DFT results

| Formula | Space group | System | experiment | Functional | Remark | Result |
|---|---|---|---|---|---|---|
| NbS₂Cl₂ | C2/m | neutral missing Cl atom, 30-atom simulation cell | - | PBE+D3(BJ) | - | net spin moment of the cell 1 μB; largest spin moment on one atom 0.518 μB |
| InBPSb | P3m1 | (11-20) surface, 3.9 Å film | - | WC | - | electron affinity 4.15 eV |
| SiO₂ | I-4 | (110) surface plane, 12.5 Å thick film | SiO2 (amorphous): electron affinity 0.9 eV (298 K) | HSE06@PBE | - | electron affinity 3.95 eV |
| ordered Ta₀.₈Nb₀.₂N | P-6m2 | neutral interstitial H atom, 40-site supercell, all Δμ = 0 relative to the elemental phases | - | MACE-MPA-0 (machine-learned potential) | - | formation energy 0.54 eV |
| Mo | Im-3m | (110) surface plane, 8.9 Å thick film | Mo (Im-3m): mean surface energy 2.6 J/m² | PBEsol | doubtful: it includes the strain energy of another functional's geometry | surface energy 3.16 J/m² |
| SbGaSe₂Te | R3m | 2D sheet, 1L nanosheet | - | PBE+D3(BJ) | - | mean distance to the nearest neighbour 2.763 Å; height between the outermost atoms 6.627 Å; lattice constant a 3.926 Å |
| Sn₄Si₄C₅Ge₃ | Pm | neutral missing Sn atom (site 1 of 4), 32-atom simulation cell | - | LDA | - | density of states within about 0.4 eV of the Fermi level 0.188 states/eV per atom |
| ordered In₀.₅Ga₀.₅S₀.₅Se₀.₅ | - | substitutional Pb on the In site in a sheet, 1-in-9 replacement | - | PBE | - | work function 4.48 eV |
| TaWMo2Si8 | Pmmm | - | - | LDA | - | density of states within about 0.4 eV of the Fermi level 0.222 states/eV per atom |
| TlGa₃Ge₄Te₄ | Cm | 2D sheet, 1L nanosheet | - | PET-OMat-S+D3(BJ) (machine-learned potential) | - | cleavage energy 0.33 J/m² |
| Ti₃Co₂NiSi₃ | Amm2 | (110) surface plane, 5.2 Å thick film | - | PBE | - | surface energy 2.54 J/m² |
| ordered AlAs₀.₅Sb₀.₂₅P₀.₂₅ | R3m | neutral missing As atom (site 1 of 2), 32-atom simulation cell | - | LDA | - | mean outward shift of the defect site's first shell of neighbours -0.268 Å; largest shift of a host atom 0.424 Å |
| Cu₂SO₄ | Fddd | 2D sheet, N = 2 layers | - | vdW-DF2 | - | electron affinity 4.25 eV |
| TiSnS₄ | P3m1 | neutral missing Ti atom, 24-atom simulation cell | - | LDA | doubtful: the moment doesn't fit the electron count, so bands are partly filled on this k-mesh | net spin moment of the cell 0.874 μB; largest spin moment on one atom 0.166 μB |
| K4NaCl5 | Immm | (010) surface, 9.2 Å film | - | PBEsol | - | ionization potential 6.25 eV |
| SrSbSe₂F | P4/nmm | - | - | PBEsol+D3(BJ) | doubtful: it includes the strain energy of another functional's geometry | formation energy -1.84 eV per atom |
| ordered Sn₀.₅Si₀.₅C | P3m1 | neutral missing Sn atom (site 2 of 3), 36-site supercell, all Δμ = 0 relative to the elemental phases | - | PBE | doubtful: it includes the strain energy of another functional's geometry | formation energy 5.21 eV |
| GaAl₂N₃ | Pmmm | substitutional Sc on the Al site (site 1 of 3), 1-in-16 replacement | - | PBE | - | lattice constant a 2.943 Å; lattice constant b 4.162 Å; lattice constant c 8.837 Å; mean distance from the doped site to its 6 nearest neighbours 2.173 Å; change in volume per atom 1.567 % |
| VNbO₄ | Imm2 | neutral missing O atom (next to 1 Nb and 2 V), 24-atom simulation cell | - | LDA | - | density of states within about 0.4 eV of the Fermi level 0.413 states/eV per atom; spin polarisation near the Fermi level 52.38 %; net spin moment of the cell 7.645 μB; largest spin moment on one atom 1.479 μB |
| MnSnSb2O8 | C2/m | - | - | PBE | - | formation energy -1.28 eV per atom |
| BiSbTe₃ | P2₁/m | 2D sheet, 1L nanosheet | - | HSE06@PBE | - | theoretical band gap 1.24 eV |
| wurtzite AlP | - | (10-10) surface plane, 6.7 Å thick film | - | PBE | - | surface energy 0.77 J/m² |
| rock-salt CsCl | Fm-3m | (001) surface, 6.9 Å film | CsCl (Pm-3m): ionisation energy 7.71 eV (photoelectric threshold) | r2SCAN+D3(BJ) | - | ionization potential 6.07 eV |
| ZrSnS₄ | Imma | (110) surface plane, 7.6 Å thick film | - | PBE | - | theoretical smallest direct gap 0.738 eV |
| Sc₂AlN₃ | P-3m1 | (10-10) surface plane, 8.1 Å thick film | - | PBE | - | ionization potential 3.90 eV |
| WN | P6₃mc | substitutional C on the N site, 1-in-18 replacement | - | PBEsol | - | substitution energy 1.71 eV |
| BAl₃P₄ | Cc | - | - | r2SCAN | - | density 2.478 g/cm³; mean distance to the nearest neighbour 2.174 Å; lattice constant a 12.88 Å; lattice constant b 7.449 Å; lattice constant c 6.372 Å; β of the conventional cell 109.0 ° |
| TiVMo₂O₈ | P-1 | - | - | CHGNet 0.3.0 (machine-learned potential) | doubtful: it relaxed to a cell whose proportions differ from the given one's by over 8% | elastic Debye temperature 455.1 K |
| TiCoSi | Pnma | (001) surface plane, 13.8 Å thick film | - | LDA | - | work function 4.01 eV |
| RuPtGeSi | P2₁ | - | - | PBE | - | formation energy -0.39 eV per atom |
| ordered In₀.₅Ga₀.₁Al₀.₄P | Pm | - | - | PBE+D3(BJ) | - | hole mass (harmonic mean over directions) 0.267 m_e |
| Mg4GeSiO8 | P3m1 | - | - | PBE | - | formation energy -2.51 eV per atom |